First-principles data

Formula & Symmetry & Case & Theory & Remark & Result \\
\hline
monoclinic gallium sesquioxide & - & Ge$_{\mathrm{Ga}}$-O$_{\mathrm{i}}$, charge 0, spin 1/2, on the Ga site with 4 O at a mean 1.84 Å, about C1 symmetry, nucleus: O with 3 Ga at 1.86 to 1.95 Å and 1 O at 2.00 Å, 2.0 Å from the atom with the most spin & r2SCAN on HSE06 geometries & this charge is never the stable one & oxygen-17 quadrupole coupling constant (QCC) -1.05 MHz; spin density integrated over the atom's Voronoi cell 0.334 electrons \\
gallium monoarsenide & - & point defect Bi$_{\mathrm{Ga}}$, N↑ − N↓ equivalent to 1 μB at q = +1 and 0 μB at q = 0 & HISS & such values missed their lab check & E$_{rel}$ (q = +1, from the q = 0 geometry) 0.11 eV; Huang–Rhys factor on the q = +1 potential energy surface, starting from the q = 0 structure 5.2; ħΩ (charge +1, +1/0 configuration coordinate) 20 meV; E$_{rel}$ (q = 0, from the q = +1 geometry) 0.12 eV; Huang–Rhys factor on the q = 0 potential energy surface, starting from the q = +1 structure 5.3; ħΩ (charge 0, +1/0 configuration coordinate) 21 meV \\
Si on Sn's site in free-standing monolayer SnS (puckered) & - & - & rev-vdW-DF2 & - & ground-state charge for electron chemical potential at midgap 0.00 e \\
amorphous Si$_{40}$O$_{40}$N$_{18}$C$_{10}$H$_{14}$ cell representing SiOCN with 11 at.% H & - & reaction Si-C + HCl → Si-Cl + H-C of one molecule with one Si-C bond, at a representative 2.02 Å Si–C bond, with the attacked Si coordinated by 2 O and 2 C, and the leaving C by 4 Si at 100°, 110° and 122° to that bond & r2SCAN+rVV10 & the glass is a bond-switching model & ZPVE contribution to the reactant-complex energy (w.r.t. the infinitely separated molecule and glass) 0.05 eV \\
wurtzite AlN & P63mc & Sr on Al's site, net spin 2 μB at charge +1 and 1 μB at charge 0 & HISS & such values missed their lab check & E$_{rel}$ (q = +1, from the q = 0 geometry) 0.90 eV; Huang–Rhys factor on the q = +1 potential energy surface, starting from the q = 0 structure 20; ħΩ (charge +1, +1/0 configuration coordinate) 39 meV; E$_{rel}$ (q = 0, from the q = +1 geometry) 0.92 eV; Huang–Rhys factor on the q = 0 potential energy surface, starting from the q = +1 structure 19; ħΩ (charge 0, +1/0 configuration coordinate) 42 meV \\
ZnO(0001) (wurtzite, hydroxylated, 5.6 bridging OH/nm²) & - & O atom (in HO2; bonded to O, and to Zn of the surface; accepting an H bond from O) of reacted H2O2 (split into HO2 (on Zn) and H (on O)), at a coverage of 0.92/nm² & r2SCAN ΔSCF on r2SCAN+rVV10 geometries & not checked against measurements; the slab has an unscreened polarization field; other products may be lower & ΔE$_{IS}$(O 1s) relative to O bonded to H and O in gaseous H$_2$O$_2$ -3.04 eV \\
SiI$_2$OCH$_3$* → SiIOCH$_3$* + I* step on ZrSi$_2$(021) with Si termination and axes c < a < b & - & - & optB88-vdW//rev-vdW-DF2 & the same calculation in rev-vdW-DF2 missed its lab check & activation energy from the adsorbed reactant 0.26 eV \\
a free-standing (0001) film of 6 cation layers cut from hexagonal (P-3m1) La2O3 & - & indexed on a 3.9 × 3.9 × 6.1 Å cell, 2×2 cell, bare, doped with 1 Sc for La per 53 Å² cell, dopants in the second cation layer & LDA on r2SCAN+rVV10 geometries & not checked against measurements & solution energy (taking up bixbyite Sc2O3 and giving off hexagonal La2O3) 0.849 eV per Sc; E$_{vac}$ offset change vs. undoped film (dopant-side face − far face) 0.13 eV \\
MgO & Fm-3m & N on O's site next to Ti on Mg's site, charge 0, spin 1/2, about C4v symmetry & DD-PBE0 on HSE06 geometries & - & spin population summed over all Mg atoms 0.01 electrons; spin population summed over all N atoms -0.03 electrons; spin population summed over all O atoms 0.11 electrons; spin population summed over all Ti atoms 0.91 electrons \\
beta-trisilicon tetranitride & - & Al$_{\mathrm{Si}}$-O$_{\mathrm{N}}$, N site type: 3 × Si at mean 1.73 Å, spin polarization 0 μB at q = 0 and 1 μB at q = -1 & DD-r2SCAN & one charge is never the lowest (negative U) & total mass-weighted distortion ΔQ (0/-1) 5.87 amu^½ Å; maximum displacement of any atom between the q = 0 and q = -1 geometries 1.05 angstrom \\
amorphous InGaZnO$_4$ cooled from the melt at 270 K/ps & - & In atom (neighbours O at 2.06, 2.07, 2.09 and 2.09 Å; nearest metal In at 3.40 Å; 3.56 Å from the defect) at an O vacancy holding one H (charge 0; as H on metal; the missing O was bonded to 2 In, 1 Ga and 1 Zn; nearest metals In at 2.1 Å, Zn at 2.2 Å, In at 2.3 Å, Ga at 3.2 Å and Ga at 3.4 Å) & LAK on r2SCAN geometries & not checked against measurements; a learned potential made the glass; it may ionize in a larger cell; the isotropic part lacks core polarization; this form is never the stable one in HSE06 & a$_{iso}$(¹¹⁵In) 74.0 MHz; smallest-magnitude principal value of the ¹¹⁵In hyperfine tensor 72.0 MHz; middle eigenvalue of the In-115 hyperfine matrix (ordered by magnitude) 74.0 MHz; A$_{max}$(¹¹⁵In) (hyperfine principal value of largest magnitude) 75.0 MHz \\
elemental silicon & - & Ge$_{\mathrm{Si}}$-Se$_{\mathrm{Si}}$, charge +1, spin 1/2, about C3v symmetry, nucleus: Si with 4 Si at 2.36 Å, 8.13 Å from the atom with the most spin, mean of 6 alike & DD-PBE0 on HSE06 geometries & probably depends on the cell's size; the isotropic part lacks core polarization & isotropic ²⁹Si hyperfine parameter A$_{iso}$ -12.8 MHz; b(²⁹Si) (A∥ = a + 2b) -0.35 MHz \\
a-GaZnO (Ga:Zn = 2:1) & - & Ga atom (bonded to 4 O; 3.61 Å from the defect) at an O vacancy holding two H (charge +2; as one H on metal and a hydroxyl; the missing O was bonded to 2 Ga and 2 Zn; nearest metals Ga at 1.7 Å, Ga at 2.3 Å, Zn at 2.4 Å, Zn at 2.5 Å and Ga at 3.5 Å) & LAK on r2SCAN geometries & such values missed their lab check; a learned potential made the glass & ⁷¹Ga QCC (C_Q) -14.6 MHz \\
intermediate of the gas-phase silylation Cu(dmap)2 + SiHCl3 → Cu(SiCl3)(dmap) + Hdmap & - & doublet, whose only reacting bonds are the old Cu-O and the new H-O; Hdmap: 1-dimethylamino-2-propanol, dmap: 1-dimethylamino-2-propoxide & PW6B95-D3(BJ)//ωB97X-D3(BJ) & not checked against measurements & H(298 K) − ΣH(free reactants, 298 K) 8.6 kJ/mol \\
gas-phase protolysis Pt(MeCp)(CH3)2(OH) + H2O → Pt(MeCp)(CH3)(OH)2 + CH4 & - & - & transition-state theory with Eckart tunneling on r2SCAN-D4//ωB97X-D3(BJ) & the same calculation in ωB97M-V missed its lab check on rates & log₁₀ of the rate coefficient in cm³ molecule⁻¹ s⁻¹ at 100 °C in the high-pressure limit -33.2; log₁₀ of the rate coefficient in cm³ molecule⁻¹ s⁻¹ at 200 °C in the high-pressure limit -29.3; log₁₀ of the rate coefficient in cm³ molecule⁻¹ s⁻¹ at 300 °C in the high-pressure limit -26.6; log₁₀ of the rate coefficient in cm³ molecule⁻¹ s⁻¹ at 400 °C in the high-pressure limit -24.7 \\
free-standing (001) slab of tetragonal (P42/nmc) Hf$_{0.5}$Zr$_{0.5}$O$_2$ with 4 cation layers & - & indexing cell 3.6 × 3.6 × 5.2 Å, Hf–Zr alternating-plane order, in-plane strain relaxed, as-cut areas, bare faces & r2SCAN+rVV10 & this method missed its lab check; the film left that phase as it relaxed, and what it became depends on the search & percent change in the distance between cation planes 1 and 2 with respect to the bulk (counting inward from each surface and averaging the two) -6.4 %; percent change in the distance between cation planes 2 and 3 with respect to the bulk (counting inward from each surface and averaging the two) 11.0 % \\
a-InGaZnO (In:Ga:Zn = 1:3:2) & - & O atom (bonded to 3 Ga; 3.00 Å from the defect) at an O vacancy holding one H (charge +1; as H on metal; the missing O was bonded to 2 Ga and 1 Zn; nearest metals Ga at 1.8 Å, Ga at 1.9 Å, Zn at 2.2 Å, Ga at 2.9 Å and Zn at 3.4 Å) & HSE06 on r2SCAN geometries & such values missed their lab check; a learned potential made the glass & ¹⁷O NMR quadrupolar coupling parameter C_Q 6.14 MHz \\
α-cristobalite SiO2(101) with 4.9 single silanols per nm² & - & reaction O-Co(iPr-amd)* + H2O + H2O → O-Co(OH)* + HiPr-amd + H2O (co-reactant's ligand exchange; following O-H* + Co(iPr-amd)2 → O-Co(iPr-amd)* + HiPr-amd; the grafted Co is bonded to one O and one OH of the surface; iPr-amd = N,N'-diisopropylacetamidinato), 1.63 nm² cell & r2SCAN+rVV10 & the reference surface isn't in its lowest form; the reference surface relaxed to a lower form & TS bond length of the longer of the two Co–N bonds that are cleaved 2.48 angstrom; lower bound on the imaginary frequency of the transition state 973 1/cm \\
reaction Ru(hfac)2(CO)2* → Ru(hfac)2(CO)* + CO* on Ru(0001) precovered with 3.8 CO per nm² & - & 1.59 nm² cell, hfac: hexafluoroacetylacetonate & RPBE//rev-vdW-DF2 & any barrier to entering the layer is left out & E$_{TS}$ − E(gas-phase reactant) 1.71 eV \\
the second intermediate in the aqueous cleavage of the Zr-O bond of ZrF3-OZr(OH)3 (a cluster model of ZrO2) by H3PO4 & - & 3 further explicit waters, etchant at 1 mol/L, a path on which the metal first binds the new group; at this point: with the bond whole and a new group other than water on the metal & ωB97M-V/SMD//B3LYP-D4 & - & Wiberg bond order (WBO) of the zirconium–oxygen bond to the leaving group 0.44 \\
P-4m2 InAlP$_2$ doped with 1.4×10²¹ cm⁻³ C (12.5% of the Al sites) & - & ordered alloy, periodic neutral dopants, undoped r2SCAN lattice parameters, site sym. m, w/o SOC & TASK on r2SCAN geometries & not checked against measurements; another form is close in energy, and other methods may prefer it; the valence band edge is ill-defined & calculated band-centre energy of the second-lowest minority-spin gap-state band, referenced to the VBM 1.71 eV; calculated lowest energy of the second-lowest minority-spin intragap impurity band above the VB edge 1.58 eV; calculated E$_{max}$ of the second-lowest minority-spin gap-state band above the VB edge 1.79 eV; occupation of the second minority-spin in-gap impurity band counted up from the lowest 0.0 %; share of the second-lowest minority-spin impurity band in the gap residing on C 34 %; 2nd-lowest minority-spin in-gap IB weight on C's neighbors 21 % \\
bare Ni(111) & - & N atom (in C2H6N; bonded to 2 C, and to 2 Ni of the surface) of the adsorbed product of the step Ti(NMe2)4 → Ti(NMe2)3* + NMe2*, coverage 1.20 per nm² & r2SCAN ΔSCF on r2SCAN+rVV10 geometries & its lab check passed, but had no case like this; the product may have lower forms & N 1s core-level binding energy (CLBE, Fermi-level reference, aligned to one measured peak) 398.09 eV \\
non-crystalline La$_2$Si$_2$O$_7$ & - & reaction La-O + H2 → La-H + H-O of one molecule with one La-O bond, representative La–O bond of 2.53 Å, attacked La 8-coordinated by O, leaving O bonded to 4 La at 93°, 103° and 111° to the bond, product state & r2SCAN+rVV10 & a learned potential made the glass; other bonds change too & r(La_attacked–O_leaving) 3.05 angstrom; r(La_attacked–H_mol) for the molecule's attacking atom 2.18 angstrom; distance between the molecule's attacking and transferred hydrogen atoms 3.27 angstrom; O···H distance (leaving atom to transferred atom) 1.03 angstrom \\
reaction HBr* → Br* + H* on Al-terminated γ-TiAl(110) precovered with 7.3 Br per nm² & - & supercell area of 1.37 nm² & RPBE//rev-vdW-DF2 & not checked against measurements; the surface itself rearranges; an adsorbed state may be short-lived; the layer has a lower arrangement that the search missed; may include a further rebuilding of the surface & ΔE$_r$ (each adsorbed species calculated separately) -1.76 eV \\
substitutional Cl at a non-bridging O site bonded to one Si, near the interface of amorphous SiO$_2$ on single-layer MoS$_2$ & - & in the amorphous SiO$_2$, 1.5 Å away from interface 1 & r2SCAN+rVV10 & one site in one model; shallow levels aren't counted & equilibrium defect charge for any Fermi-level position within the band gap of monolayer MoS$_2$ 0.00 e \\
a-InGaZnO (In:Ga:Zn = 10:1:1) & - & In atom (neighbours O at 2.03, 2.22, 2.29 and 2.30 Å; nearest metal In at 3.06 Å; 3.48 Å from the defect) with the most spin in its sphere at an O vacancy holding one H (charge 0; as H on metal; the missing O was bonded to 2 In and 1 Ga; nearest metals Ga at 2.1 Å, In at 2.4 Å, In at 2.8 Å, In at 3.2 Å and In at 3.5 Å) & DFT-r2SCAN & a learned potential made the glass; it may ionize in a larger cell; this form is never the stable one in HSE06 & l = 0 component of the spin population in the atom's PAW augmentation sphere 0.187 electrons; n$_p$↑ − n$_p$↓ within the atomic PAW sphere 0.085 electrons; d-orbital spin population in the atom's PAW sphere -0.003 electrons \\
rhombohedral LaAlO3 & R-3c & N on O's site next to N on O's site, charge +4, C1 symmetry & RPBE at r2SCAN's lattice & the structure may be metastable in r2SCAN & bond length r(N–N) in the defect center 1.133 angstrom \\
non-crystalline Hf$_2$Si$_2$O$_5$N$_2$ & - & reaction Si-O + NH3 → Si-NH2 + H-O of one molecule with one Si-O bond, at one 1.61 Å bond picked for a low transition state, with the attacked Si bonded to 3 O and 1 N, and the leaving O to 1 Si and 1 Hf at an angle of 166° to the bond, in the product & r2SCAN+rVV10 & a learned potential made the glass; other bonds change too; the attacked bond doesn't fully break & Bader charge on Si at the site of attack 3.20 e; partial charge (Bader) on the leaving O -1.44 e; net Bader charge on the reacting molecule's N -1.56 e; transferred-H Bader charge 0.62 e \\
amorphous In-Ga oxide (In:Ga = 2:1) & - & O atom (neighbours Ga at 1.90 Å (which has 4 O), In at 2.06 Å (4 O), In at 2.16 Å (5 O); 2.0 Å from the defect) at an O vacancy holding one H (charge -1; as H on metal; the missing O was bonded to 3 In and 1 Ga; nearest metals In at 1.9 Å, Ga at 2.1 Å, In at 2.1 Å, In at 2.6 Å and In at 3.3 Å) & LAK ΔSCF on r2SCAN geometries & not checked against measurements; a learned potential made the glass; the structure isn't a minimum in HSE06; it may ionize in a larger cell; metals trap two of the electrons, and in HSE06 such forms are almost never as stable as charge +1; without the cell's charged background, about 0.2 eV higher per unit of positive charge & oxygen 1s core-level binding energy minus its mean value in the film without defects 0.12 eV \\
defect complex V_O + 2 H near the heterointerface of an amorphous ZrO$_2$ film on amorphous Al$_2$O$_3$ & - & in the amorphous Al$_2$O$_3$, 0.1 Å away from interface 1 & TASK & one site in one model; a metastable level in HSE06; the same calculation in HSE06 missed its lab check & Fermi level above the amorphous ZrO$_2$ VBM at which charge states +1 and 0 have equal formation energy 1.98 eV \\
zinc-blende ZnS(110) with a monolayer of H$_2$S (one per top-layer Zn) that is one-third dissociated to SH and H & - & surface Zn atom (bonded to 3 S, and to Cl of the adsorbate; 2.0 Å below the adsorbate-free surface's top heavy atom) beside reacted HCl (split into Cl (on Zn) and H (on S)), at a coverage of 0.82/nm² & PBEsol ΔSCF on r2SCAN+rVV10 geometries & its lab check passed, but had no case like this; the surface is metastable, as it has a lower form; its calibration, in a metal, may not carry over; other products may be lower & BE(Zn 2p3/2) relative to E$_{vac}$ of the surface prior to adsorption (single-line experimental calibration) 1026.28 eV \\
Ga dangling bond with N_3 back-bonding and an added H, near the Si$_3$N$_4$/GaN interface on the polar faces & - & Si$_3$N$_4$/GaN interface 1, gallium-polar (0001) orientation of the GaN, 0.6 Å into the GaN & DFT-r2SCAN & one site in one model; a lower structure may be missing; a form with H as a separate proton is probably lower; not checked against measurements & E$_b$,H (positive if bound) w.r.t. interstitial H 4.9 Å into GaN at E$_F$ = E$_V$(GaN) -1.56 eV \\